First-principles data

formula & system & functional & remark & ¹⁷O quadrupolar coupling constant C_Q [MHz] \\
\hline
a-InGaZnO$_4$ (cooling rate 3 K/ps) & O atom (bonded to 2 Ga and 1 Zn; 2.69 Å from the defect) at an O vacancy (charge +2; the missing O was bonded to 1 In, 1 Ga and 2 Zn; nearest metals Zn at 2.1 Å, Zn at 2.2 Å, Ga at 2.2 Å, In at 2.3 Å and Ga at 2.9 Å) & LAK on r²SCAN geometries & such values missed their lab check; a learned potential made the glass & 4.62 \\